DFT results

LDA run on Ti4IrRh3Sb4 (space group P-43m) (remark: doubtful: it includes the strain energy of another functional's geometry) finished: formation energy referenced to the F-43m phases of TiRhSb and TiIrSb = -1.592 meV/atom